Calculated properties

intrinsic (111) fault in a sphalerite-structure Ga₀.₇₅Al₀.₂₅P random alloy, without segregation by r²SCAN (remark: this method missed its lab check) => γSF 40.4 mJ/m²
amorphous HfO2 with 6.7 OH per nm², carrying the product of O-H* + RuCp2 → O-Ru(C5H5)* + CpH, H2 adsorbed, 1.19 nm² cell by r2SCAN+rVV10 (remark: one patch of a glass that a learned potential made; the reference surface relaxed to a lower form) => closest approach of the molecule's H to any surface Ru atom 1.73 Å, maximum H–H bond elongation in the adsorbed molecule relative to the free molecule 17 %, Q_Bader(adsorbate) -0.04 e
amorphous SiO2 with 4.1 OH per nm², Nb atom (bonded to 5 Cl, and to O of the surface) of intact adsorbed NbCl5, coverage 0.69 per nm² by PBEsol ΔSCF on r2SCAN+rVV10 geometries (remark: its lab check passed, but had no case like this; one small patch, and a learned potential made the glass; the surface is metastable, as it has a lower form; its calibration, in a metal, may not carry over; less sure for a transition metal in a compound) => Nb 3d5/2 binding energy (referenced to the vacuum level of the adsorbate-free surface, calibrated to one measured line) 213.15 eV
the gas-phase ion-pair formation e⁻ + GeCl(NH2)2 → GeCl(NH2)⁺ + NH2⁻ + e⁻ by ωB97M-V//ωB97X-D3(BJ) (remark: not checked against measurements) => thermochemical threshold at 0 K 10.22 eV
reaction Ru(acac)2(CO)* → Ru(acac)(CO)* + acac* on Ru(10-11), acac: acetylacetonate by RPBE//rev-vdW-DF2 (remark: this method puts whole depositions too far uphill) => energy change of the surface reaction, each species adsorbed on its own -0.76 eV
AlN, V_Al-V_N complex, charge +3, spin 3/2, about Cs symmetry, nucleus: Al with 4 N at 1.87 to 1.89 Å, 1.89 Å from the atom with the most spin, mean of 2 alike, the higher in isotropic coupling's size of 2 such by r2SCAN on HSE06 geometries (remark: a state with opposed spins is lower; the ground state is unsure; the isotropic part lacks core polarization) => isotropic component of the aluminum-27 hyperfine interaction -9.76 MHz, axial part b of the aluminum-27 hyperfine interaction (A∥ = A_iso + 2b) 0.23 MHz
rs-AlN with 16.7 cation% Er, stress-free, one quasi-random Al40Er8N48 cell by r2SCAN+rVV10 (remark: this method missed its lab check) => energy relative to the wurtzite-type (B4) structure 358.1 meV per formula unit
underdense amorphous InGaZnO₄ of density 5.24 g/cm³, O atom (bonded to 3 In and 1 Ga at 1.91 to 2.51 Å), defect-free, quenched sample 2 by HSE06 on r2SCAN geometries (remark: such values missed their lab check; a learned potential made the glass) => ¹⁷O NMR quadrupolar coupling parameter C_Q 3.42 MHz
the reaction NbI* → Nb* + I* on Si-terminated NbSi2(10-12) by RPBE//rev-vdW-DF2 => activation energy (Ea) relative to the adsorbed reactant state 0.96 eV
5-layer stack of MoS2 in AbA BcB AbA BcB CbC stacking, sites lettered from the bottom, anions in capitals by DFT-LDA (remark: not checked against measurements; the LDA lacks long-range dispersion) => interlayer binding energy Eb per interface 12.66 meV Å⁻²
gaseous Rh(PF3)2 by ωB97M-V//ωB97X-D3(BJ) => ground-state spin multiplicity (2S+1) 2
CsCl-type RhAl(110) / about 10 Å of melt-quenched TaN / CsCl-type RhAl(110) junction, the lowest in energy of 3 small samples, listed from the bottom up, close-packed rows parallel by PBEsol + Landauer transport (remark: the same calculation in r2SCAN missed its lab check on sharp joins of pure metals; a learned potential made the glass) => specific resistance 9.49 fΩ m², electron reflection coefficient R (mean) 80.1 %, ballistic Landauer conductance per unit area 0.08440 ×10¹⁵ S/m²
conversion of adsorbed MoO₂I₂ and adsorbed boron into adsorbed MoO₂I and adsorbed BI on Mo(110) by harmonic transition-state theory on r2SCAN+rVV10//rev-vdW-DF2 (remark: the same calculation in rev-vdW-DF2 missed its lab check on barriers) => log₁₀(k1/s⁻¹), forward step, per site with θ = 1 for each adsorbed reactant, T = 200 °C 0.7, log₁₀(k1/s⁻¹), forward step, per site with θ = 1 for each adsorbed reactant, T = 300 °C 2.8, log₁₀(k1/s⁻¹), forward step, per site with θ = 1 for each adsorbed reactant, T = 400 °C 4.3
the reaction SiHCl3* → SiCl3* + H* on Si-terminated IrSi(011) (axes b < a < c) by rev-vdW-DF2 => Si–H distance in the transition state, breaking bond 1.56 Å, TS imaginary mode frequency with a frozen slab (absolute value) 60 1/cm, net QTAIM charge on the adsorbate in the transition state -0.04 e, zero-point energy contribution to the forward activation barrier -0.01 eV
the reaction CH2CHCCH2* → CH2CCHCH* + H* on Rh(111) by optB88-vdW//rev-vdW-DF2 (remark: the same calculation in rev-vdW-DF2 missed its lab check) => activation energy (Ea) relative to the adsorbed reactant state 0.58 eV
gaseous WCl5, name: tungsten pentachloride by ωB97M-V//ωB97X-D3(BJ) => cation relaxation energy (E_relaxed − E_neutral geometry) -0.16 eV, change in anion energy upon geometry optimization from the neutral structure -0.27 eV
gaseous Zr(OMe)3, name: trimethoxozirconium by B2GP-PLYP-D3(BJ)//ωB97X-D3(BJ) (remark: not checked against measurements) => vertical IE 6.02 eV, AIE 5.82 eV, electron affinity (vertical) 0.25 eV, adiabatic electron affinity EA_ad 0.30 eV, vertical electron detachment energy of the anion 0.31 eV
non-crystalline In-Zn oxide of metal composition In:Zn = 1:5, Zn atom (with a share of the trapped electrons; neighbours O at 2.01, 2.02 and 2.11 Å; nearest metal Zn at 2.54 Å; 2.5 Å from the defect) at an O vacancy holding one H (charge -1; as H on metal; the missing O was bonded to 1 In and 3 Zn; nearest metals Zn at 1.8 Å, Zn at 2.2 Å, In at 2.3 Å, Zn at 2.5 Å and Zn at 3.1 Å) by r²SCAN (remark: such values missed their lab check; a learned potential made the glass; it may ionize in a larger cell; metals trap two of the electrons, and in HSE06 such forms are almost never as stable as charge +1) => zinc-67 quadrupolar coupling C_Q 14.5 MHz, electric-field-gradient (EFG) asymmetry η 0.60
cleavage of the SiF-Si backbond by OH⁻ in water at a corner of the H-capped Si10 cage model of Si(111), 3 further explicit waters, etchant at 1 mol/L, associative path by ωB97M-V/SMD//B3LYP-D4 (remark: this method missed its lab check) => reactant-complex free energy at 25 °C, referenced to the free reactants 31.1 kJ mol⁻¹, ΔG of TS1 for Si-O bond formation at 25 °C with respect to the separate reactants 49.0 kJ mol⁻¹, G(first intermediate, adduct) − G(separated reactants) at 25 °C -20.7 kJ mol⁻¹, ΔG of the second intermediate vs. separated reactants (bond broken, new group bound to the center, 25 °C) -6.8 kJ mol⁻¹, Gibbs free energy of TS3 (H transfer) relative to the separated reactants at 25 °C 9.9 kJ mol⁻¹, relative Gibbs energy of the post-reaction complex (25 °C, separated reactants as zero) -91.3 kJ mol⁻¹
clean TiN(100) surface, reaction MoCl5 → MoCl4* + Cl* at a full inhibitor layer of acetylacetone (enol) (bound by Hacac → C5H7O2* + ½ H2; 3.4 per nm²), less one molecule per cell,, 1.78 nm² cell by optB88-vdW//r2SCAN+rVV10 (remark: not checked against measurements) => ΔEr for forming the adsorbed products from the non-interacting reactants -4.74 eV
gas-phase reaction SbMe2(nPr) → SbMe2 + nPr by CCSD(T)//PBE0-D3(BJ) => reaction enthalpy for bond cleavage at 298 K 240.1 kJ mol⁻¹
a 5-layer stack of WS2 in AbA BcB CaC AbA BaB stacking, sites lettered from the bottom, anions in capitals by optB86b-vdW (remark: not checked against measurements) => VBM energy with the top-side vacuum level set to zero -5.374 eV, energy of the conduction band bottom with the top-side vacuum level set to zero -4.294 eV
YSi2 [P6/mmm], r2SCAN structure by LAK (remark: the lattice has imaginary phonons at 295 K in one or more functionals) => average carrier speed at the Fermi level 8.26 ×10⁵ m/s
amorphous In-Ga-Zn oxide (In:Ga:Zn = 2:1:1), O atom (bonded to 2 In, 1 Ga and 1 Zn; 2.53 Å from the defect) at interstitial H (charge -1; as H on metal; nearest metals Ga at 1.8 Å, In at 2.1 Å, Zn at 2.6 Å, Zn at 2.7 Å and In at 3.0 Å) by LAK on r2SCAN geometries (remark: such values missed their lab check; a learned potential made the glass; usually not the lowest form at this charge) => ¹⁷O NMR quadrupolar coupling parameter C_Q -1.42 MHz